Simulation summary

Calculations on one Cl2 molecule in OH-containing amorphous SiO$_2$ (OH/Si molar ratio 1/6, cell composition Si$_{36}$O$_{75}$H$_6$) with transition-state theory on rev-vdW-DF2 on r²SCAN+rVV10 geometries (remark: not checked against measurements; the glass is a bond-switching model; may hold only below about 10^3 Pa; uncertain by an order of magnitude or more; a real film may be far more permeable; in some cells a lower path may be missing, or counted from a lower form of the glass) yield a log10 of the permeability in mol/(m s Pa) (dilute gas, 25 °C, median over 5 cells) of -39.2.
Calculations on CH$_3$O adsorbed on Ru(0001) with a precoverage of 2.9 CH$_2$CHCH$_2$ nm⁻² (1.02 nm² surface supercell) with r²SCAN+rVV10//rev-vdW-DF2 (remark: the same calculation in rev-vdW-DF2 missed its lab check on clean surfaces) yield a formation energy (against CH4(g), H2O(g) and H2(g)) of 0.41 eV and a change in adsorption energy from the clean surface (positive if weaker) of 0.09 eV.
Calculations on the etch step (*O)3SiF + FNO(g) → (*O)2SiF2 + *ONO (FNO breaking the Si-O back bond) on a-SiO$_2$ (4.1 F/nm²) (Si center, neighbors before reaction F (1.56 Å), O (1.61 Å), O (1.62 Å) and O (1.64 Å), scission of the 1.64 Å bond, 1.45 nm² cell) with HSE06-D3(BJ)//r²SCAN+rVV10 with a ωB97M-V cluster correction (remark: r2SCAN+rVV10 missed its lab check on barriers; a lower path may exist; one patch of a glass that a learned potential made; one site of one small amorphous model; the surface is metastable, as it has a lower form) yield an activation barrier (from the adsorbed state) of 0.74 eV, a transition-state energy (relative to the separated reactants) of 0.48 eV, a reverse barrier of 1.72 eV and an overall barrier (largest rise from any state to a later one) of 0.74 eV.
With RPBE//r²SCAN+rVV10, we obtain for the ligand transfer Cl* + Sn(acac)2 → acac* + SnCl(acac), which hands acac to a top Cu atom (originally bonded to 4 Cl) on (001)-oriented CuCl$_2$ surface (surface unit cell of 1.67 nm²) (remark: not checked against measurements; a lower magnetic state may exist; its electronic state is in doubt) a reaction energy (from the separated reactants to the separated products, in the surface's lowest form found) of 0.41 eV.
Calculations on the Sr–Ta complex (Sr$_{Hf}$–Ta$_{Hf}$) in hafnia (Pca2$_1$) (charge -2, spin 1/2, about C1 symmetry, nucleus: Ta with 7 O at 1.90 to 2.30 Å, part of the defect and with the most spin) with DFT-HSE06 (remark: transition-metal guests' couplings missed their lab check; much of the isotropic part may be the PAW potential's error; the PAW potential made test molecules' isotropic parts too large; the electron may be partly the host's own; the orbital term is left out, and may be large; the isotropic part lacks core polarization; in a test radical the isotropic part was over 25% off the all-electron value) yield an isotropic ¹⁸¹Ta hyperfine coupling a of -487 MHz.
Calculations on the nearest metal to an H on metal at interstitial H (charge -1) in amorphous InZnO_x (In/Zn = 1/2) with LAK ΔSCF on r²SCAN geometries (remark: not checked against measurements; a learned potential made the glass; without the cell's charged background, about 0.2 eV higher per unit of positive charge; some sites may ionize in a larger cell; some sites aren't minima in HSE06; some sites include a lasting rearrangement of the glass; most sites probably have a lower form) yield a core-level Zn 2p binding-energy shift (relative to its element's mean in the defect-free film, mean over 24 sites where that is Zn) of 0.00 eV, a core-level Zn 2p binding-energy shift (relative to its element's mean in the defect-free film, lowest of 24 sites where that is Zn) of -0.43 eV, a core-level Zn 2p binding-energy shift (relative to its element's mean in the defect-free film, highest of 24 sites where that is Zn) of 0.47 eV, a core-level Zn 2p binding-energy shift (relative to its element's mean in the defect-free film, mean over the 15 sites where it's bonded to 3 O and 1 H) of 0.05 eV and a core-level Zn 2p binding-energy shift (relative to its element's mean in the defect-free film, mean over the 9 sites where it's bonded to 4 O and 1 H) of -0.08 eV.
With DFT-PBEsol, we obtain for boundary diffusion of Ge in fcc Cu along the Σ11 (113)[1$\bar{1}$0] symmetric tilt boundary (remark: the same calculation in r2SCAN missed its lab check) a migration barrier of the pair of substitutional Ge and a vacancy on Cu sites (along [1-10]) of 0.43 eV and a migration barrier of the pair of substitutional Ge and a vacancy on Cu sites (along [33-2]) of 0.90 eV.
With RPBE//r²SCAN+rVV10, we obtain for the etch step (*Ge)SiH2(OH) + HF(g) → *GeH + SiH2F(OH)(g) (HF breaking the last Si-Ge back bond) on Ge(111) surface with each topmost Ge atom bonded to one H atom (1.25 nm² supercell) (remark: not checked against measurements) an adsorption energy before reaction (negative if bound) of -0.19 eV, a reaction energy (from the separated reactants to the separated products) of -1.25 eV, a reaction energy (from the separated reactants to the adsorbed products, before desorption) of -1.02 eV and a desorption energy of the gaseous product of -0.23 eV.
With LAK on r²SCAN geometries, we obtain for an O atom (bonded to 3 Ga and 1 Zn; 2.85 Å from the defect) at an O vacancy holding two H (charge +2; as one H on metal and a hydroxyl; the missing O was bonded to 1 In, 1 Ga and 1 Zn; nearest metals Ga at 2.1 Å, Zn at 2.2 Å, In at 2.7 Å, Ga at 2.8 Å and Zn at 3.1 Å) in amorphous indium gallium zinc oxide with an atomic ratio of In:Ga:Zn = 1:4:1 (remark: such values missed their lab check; a learned potential made the glass) a quadrupole coupling C_Q of ¹⁷O of 3.75 MHz.
With r²SCAN on HSE06 geometries, we obtain for the Hf–Zr complex (Hf$_{Al}$–Zr$_{Al}$) in alpha-aluminum oxide (R$\bar{3}$c) (charge -1, spin 1/2, about C1 symmetry, nucleus: Hf with 6 O at 2.06 to 2.21 Å, part of the defect, 2.56 Å from the atom with the most spin) a net spin on the atom (in its Voronoi cell) of 0.272 electrons.
Calculations on Li/Ti co-substituted wurtzite GaN with cation-site fractions of 8.33% Li and 16.7% Ti (cell and ions relaxed to zero stress, single Ga$_{36}$Ti$_8$Li$_4$N$_{48}$ SQS cell) with DFT (LDA) (remark: not checked against measurements) yield a longitudinal sound speed along c at open circuit of 7.47 km/s.
With PBEsol ΔSCF on r²SCAN+rVV10 geometries, we obtain for a Zn atom (in CH3Zn; bonded to C, and to Cl of the surface) of reacted ZnMe2 (split into CH3ClZn (with Cl from the slab, with no bond to the surface) and CH3 (on Si)) on silicon (100) surface in the 2×1 reconstruction with one chlorine atom bonded to each dimer atom (surface coverage 0.85 nm⁻²) (remark: its lab check passed, but had no case like this; its calibration, in a metal, may not carry over; other products may be lower) a core-level Zn 2p3/2 binding energy (from the vacuum level of the adsorbate-free surface, calibrated to one measured line) of 1028.39 eV.